Calculated properties

low-density a-InGaZnO4 (ρ = 4.75 g/cm³), In atom (with a share of the trapped electrons; neighbours O at 2.14, 2.17, 2.19 and 2.54 Å; nearest metal Ga at 2.62 Å; 1.91 Å from the defect) at an O vacancy (charge 0; the missing O was bonded to 2 In and 1 Ga; nearest metals Ga at 1.9 Å, In at 1.9 Å, In at 2.4 Å, Zn at 3.3 Å and Zn at 3.4 Å) by r²SCAN (remark: a learned potential made the glass; the structure isn't a minimum in HSE06) => defect-induced increase in the s-electron population of the atom's sphere 0.15
the gas-phase reaction NI → N + I by CCSD(T)//PBE0-D3(BJ) (remark: not checked against measurements) => DH_298 (bond dissociation enthalpy) 148.1 kJ mol⁻¹
rearranged amorphous SiO2 surface with free OH at an adsorbed HCl coverage of 5.5 nm⁻², removal of one surface atom as H2O(g), surface area of 1.45 nm² per cell by r²SCAN+rVV10 (remark: not checked against measurements; a rebuilt layer, which a real surface needn't reach; an upper bound; one patch of a glass that a learned potential made) => lowest-energy removal cost among the sites examined, any ligands taken off the surface 0.68 eV
Nb (space group No. 229), vacancy-assisted molybdenum migration, Nb-site substitutional–vacancy pair, vacancy also on the Nb site by r²SCAN (remark: this method missed its lab check on differences between solutes) => Q with thermal equilibrium vacancies 3.95 eV, diffusion activation energy at constant vacancy concentration 1.16 eV
amorphous-phase HfSiO4, one He atom, most stable site in a single supercell, center 3.04 Å from the nearest unperturbed host atom, shortest guest–host distance d(He–O) = 3.04 Å by r²SCAN+rVV10 (remark: not checked against measurements; a learned potential made the glass) => dissolution energy (referenced to the free gas, negative if favorable) -0.05 eV, solution-energy zero-point correction ΔE_ZPE 0.02 eV
O vacancy with added 2 F near the interface of orthorhombic Hf0.5Zr0.5O2(100) on amorphous SiO2, 0.3 Å beyond interface 1, inside orthorhombic Hf0.5Zr0.5O2 by HSE06 (remark: one site in one model) => net spin magnetic moment in charge state +1 1 μ_B, highest Hirshfeld atomic spin density, on O, q = +1 0.62 μ_B
gaseous SiH3, name: silyl radical by ωB97M-V//ωB97X-D3(BJ) => Si 3p contribution to the orbital occupied by the extra electron at the optimized anion geometry 74 %, Si 3s contribution to the orbital occupied by the extra electron at the optimized anion geometry 18 %, H 1s contribution to the orbital occupied by the extra electron at the optimized anion geometry 7 %, r_rms (added-electron orbital, anion at its optimized geometry) 1.8 angstrom
amorphous-phase Si4O5N2, one NH3 molecule, at the bottleneck of one simulation cell, within a ring of 8 Si, 4 N and 4 O, centered 1.95 Å from the nearest atom of the unperturbed glass, shortest contact H···O 2.32 Å by r²SCAN on r²SCAN+rVV10 geometries (remark: not checked against measurements; a learned potential made the glass) => energy barrier for permeation from the gas phase to the highest saddle point on the most favourable path through the glass 0.87 eV, migration barrier from the lowest-energy site to the highest saddle point on the most favorable path through the glass 2.61 eV
HfAs2 (space group Pnma), r2SCAN structure, axes b < a < c by LAK => ⟨vF⟩ 4.94 ×10⁵ m/s
nitrided SiO2/Si(001), Si atom (bonded to 3 Si at 2.30 to 2.41 Å; 0.0 Å from the defect's centre; 1.0 Å into the Si from the interface) at a Si dangling bond (backed by three Si, a centre of the Pb family) (charge -1; 1.0 Å into the Si from the interface) in a stack by PBEsol ΔSCF on HSE06 geometries (remark: atoms' shifts narrowly missed their lab check; one small model of the interface; the frozen core made Si's shifts 12% too large in test molecules) => EB(Si 2p, with defect) − EB(Si 2p, same atom without defect) -1.31 eV, contribution of initial-state effects to the silicon 2p XPS shift compared with the same atom without the defect -0.99 eV, final-state relaxation contribution to the Si 2p BE shift vs. the same atom with no defect -0.32 eV
reaction 3 Al(CH3CH(CH2)CH3)3(g) + Cu(P(CH3)3)(acac)(g) → CuAl2(s) + Al(CH3CH(CH2)CH3)2(acac)(g) + 7 CH3C(CH2)CH3(g) + P(CH3)3(g) + 7/2 H2(g), acac: acetylacetonate by r²SCAN+rVV10//rev-vdW-DF2 (remark: this method missed its lab check, putting depositions too far uphill) => ΔE_rxn (electronic) 2.50 eV, thermodynamic driving force as ΔG of reaction at 200 °C, each gas at 1 bar -4.29 eV, thermodynamic driving force as ΔG of reaction at 300 °C, each gas at 1 bar -5.50 eV, thermodynamic driving force as ΔG of reaction at 400 °C, each gas at 1 bar -6.70 eV
Hf3As2 (space group No. 62), r2SCAN-optimized geometry with lattice parameters b < c < a by r²SCAN + SOC + Boltzmann transport with a constant relaxation time (remark: the same calculation in r2SCAN missed its lab check on Hall coefficients for a constant mean free path) => ordinary RH at 295 K (H ∥ a, low-field limit, negative if electron-like) -10.5 ×10⁻¹⁰ m³/C, ordinary Hall coefficient R0 at 295 K in a weak field parallel to b (negative for electron-like carriers) -42.8 ×10⁻¹⁰ m³/C, low-field ordinary RH (295 K, H ∥ c) -5.15 ×10⁻¹⁰ m³/C, ordinary RH at 295 K (low-field limit, directional average, negative if electron-like) -19.5 ×10⁻¹⁰ m³/C